Calculated properties

PBEsol + Landauer transport gives an O guest atom in an interstitial hole of the asymmetric 77° (9 5̄ 4̄ 3̄)/(3̄ 8 5̄ 7̄) grain boundary of A3 (hcp) Ru (number 60 of 116 candidate sites, most stable first, ranked by a machine-learned force field, solute areal density 1.09 nm⁻²) (remark: the same calculation in r2SCAN missed its lab check on pure metals' clean boundaries) an added area-specific resistance vs. the undoped boundary of 0.093 fΩ m², a Sharvin-corrected specific resistance of 0.799 fΩ m², a R̄ (incident from (9 5̄ 4̄ 3̄) grain) of 54.2 %, a R̄ (incident from (3̄ 8 5̄ 7̄) grain) of 57.6 % and a Landauer conductance per unit area of 0.6992 ×10¹⁵ S/m².

PBE0-D3(BJ) gives gaseous W(iBu)Cl5 a W-C bond distance, center to ligand of 2.177 Å, a shortest W-Cl bond in the coordination sphere of the central atom of 2.267 Å, a longest W-Cl bond length, centre to ligand of 2.374 Å, an intrinsic atomic orbital charge on the central W of 1.30 e and a Bader charge of the central W atom of 2.40 e.

r²SCAN+rVV10 predicts that the reaction OH* + EtSH → SEt* + H2O (surface group's replacement) on hydroxylated anatase TiO2(001), with 4.7 terminal OH per nm² (1.28 nm² cell) has a d(H–O) at the TS (bond formed) of 1.31 Å, a d(Ti–S) at the TS (bond formed) of 2.49 Å, a d(S–H) at the TS (bond cleaved) of 1.56 Å, a d(Ti–O) at the TS (bond cleaved) of 2.41 Å and a lower bound on the TS imaginary frequency of 745 cm⁻¹.

ωB97X-D3(BJ) gives gaseous HfF4(CO)⁻ (doublet, anion of: carbonyltetrafluorohafnium) a widest F–Hf–F angle of 165 °.

GGA-PBEsol predicts that interstitial N at the metastable form of the Σ5 (310)[001] symmetric tilt grain boundary in θ-CuAl2 (one solute atom per 0.91 nm²) (remark: not checked against measurements; a lower structure may exist) has a Rice-Wang embrittlement energy per solute atom, signed negative for embrittlers and positive for cohesion enhancers, solute not redistributed after cleavage of 0.72 eV.

r²SCAN + T-matrix and Boltzmann transport predicts that a Cᵢ center in silicon (defect charge +1, spin moment 1 μB, 1×10²⁰ defects per cm³, phonon-electron scattering not included) (remark: this method missed its lab check on dopants that give free carriers; leaves out scattering by the defect's spin or reorientation) has a LTC at 300 K with the defect modelled as massless and altering only the interatomic force constants of 80.4 W m-1 K-1.

transition-state theory on rev-vdW-DF2//r²SCAN+rVV10 gives the reaction Ru(chd)(CO)3 → Ru(chd)(CO)2* + CO (Ru(chd)(CO)3 = tricarbonyl(1,3-cyclohexadiene)ruthenium) at a full inhibitor layer of bis(dimethylamino)dimethylsilane (bound by SiMe2(NMe2)2 + H* → SiC4H12N* + C2H7N; 2.1 per nm²), less one molecule per cell, on amorphous SiO₂ with 4.1×10¹⁴ OH/cm² (10 Pa gas pressure, 1.45 nm² cell) (remark: not checked against measurements; one patch of a glass that a learned potential made; the reference layer relaxed to a lower form; the slab has a lower form; with estimated vibrations) a log10(net TOF / s⁻¹) at 150 °C, without competing reactions of -12.7, a log10(net TOF / s⁻¹) at 250 °C, without competing reactions of -10.3 and a log10(net TOF / s⁻¹) at 350 °C, without competing reactions of -8.7.

LAK on r²SCAN geometries predicts that an In atom (neighbours O at 2.11, 2.12, 2.15 and 2.16 Å; nearest metal Zn at 3.28 Å; 2.1 Å from the defect) with the most spin in its sphere at an O vacancy holding one H (charge 0; as H on metal; the missing O was bonded to 3 In; nearest metals In at 2.0 Å, In at 2.1 Å, In at 2.1 Å, Ga at 3.5 Å and In at 3.8 Å) in amorphous 3:1:1 indium-gallium-zinc oxide (remark: not checked against measurements; a learned potential made the glass; it may ionize in a larger cell; the isotropic part lacks core polarization; this form is never the stable one in HSE06) has a ¹¹⁵In Fermi contact hyperfine coupling of 4831 MHz, a ¹¹⁵In HFCC (smallest-magnitude principal component) of 4747 MHz, a ¹¹⁵In hyperfine coupling tensor principal component (intermediate in magnitude) of 4756 MHz and a ¹¹⁵In hyperfine coupling tensor principal component (largest in magnitude) of 4990 MHz.

HSE gives an O vacancy with 2 neighboring O replaced by 2 N, near the a-HfO₂/a-InGa₃Zn₂O₈ interface (a-HfO₂ side of interface 1, d = 0.2 Å) (remark: one site in one model; one charge is only metastable; the glass itself may hold the carrier; includes a wider rearrangement of the stack; this method missed its lab check) a +2/+1 trap level above the valence band edge of amorphous InGa₃Zn₂O₈ of 3.44 eV.

r²SCAN molecular dynamics predicts that one impact of a neutral 48 eV Ar atom on (0001) face of graphite (incident along the normal, aimed at a point 0.1 Å from the highest C atom, on a line that passes 0.10 Å from C at the top and 1.36 Å from C at the top, slab at 0 K, depths below the host's highest atom, negative above it) (remark: one trajectory, not a mean) has an Ek(slab) after 0.9 fs of 0.00 eV, an Ek(slab) after 5.1 fs of 0.00 eV, an Ek(slab) after 9.4 fs of 0.03 eV, an Ek(slab) after 14 fs of 0.85 eV, an Ek(slab) after 18.3 fs of 7.72 eV and an Ek(slab) after 20.5 fs of 16.17 eV.

LDA on r²SCAN+rVV10 geometries gives a shorted capacitor of tetragonal (P4mm) PbTiO3 (001) between SrO-ended SrRuO3(001) electrodes (17 cation planes thick, ending in TiO2, cubic perovskite SrRuO3 strained to fit the film, abrupt single-domain model, with Al in place of all the outermost cations at its top interface, polarized toward the top interface) (remark: the same calculation in HSE06 missed its lab check; carriers spilled into the film in r2SCAN+rVV10, so barriers and fields reflect a pinned band edge, not the interface) an electron injection barrier at the electrode from which the polarization points away of 1.62 eV, a Φn (P pointing toward the interface) of 0.69 eV, a p-type Schottky barrier with polarisation pointing away from the interface of -0.01 eV and a hole barrier Φh at the interface with positive bound polarization charge of 0.92 eV.

HSE gives wurtzite GaN with germanium substituted on 12.5% of cation sites and a compensating cation-vacancy concentration of 4.17% of cation sites (relaxed lattice parameters and positions (zero stress), one Ga₄₀Ge₆N₄₈ SQS, no configurational averaging) (remark: not checked against measurements) an open-circuit LA velocity along c, vL^D of 7.94 km/s.